DFT results

K₂NaH₂F in Cm, no. 8, (001) biaxial strain, ε = +1.2%
functional: DD-RSH-CAM
calculated band-gap energy: 6.44 eV

Mg3La3Sc3CdIn2 in Imm2
functional: DFT (r2SCAN)
crystallographic density D_x: 5.012 g/cm³
avg. NN distance r_NN: 3.250 angstrom
lattice parameter a: 5.323 angstrom
lattice parameter b: 15.97 angstrom
unit-cell edge length c: 7.534 angstrom
average distance between In and its 8 nearest neighbours: 3.263 angstrom

Sc₃S₂ in R-3m, no. 166, uniaxially strained by +1.2% along [0001]
functional: DFT (PBEsol)
resistivity ρ at 300 K: 87.8 micro-ohm cm

Ca₂SCl₂ in R-3m, no. 166
functional: PET-OMat-S+D3(BJ) (machine-learned potential)
elastic stiffness constant C44: 9.74 GPa
ν_VRH: 0.259

MgTaZn2 in Fm-3m
functional: DFT (r2SCAN)
average volume per atom: 16.1 Å³ per atom

Zn₄Cu in I4/mmm, no. 139, fixed Pt₄Cu cell
functional: hybrid DFT (HSE06)
density of states within about 0.2 eV of the Fermi energy: 0.262 states/eV per atom

SrClBr in R-3m, no. 166, fixed BaClBr cell
functional: TASK
calculated band-gap energy: 7.42 eV

PbZnSeTe in P3m1, no. 156
functional: PET-OMat-S (machine-learned potential)
average volume per atom: 33.9 Å³ per atom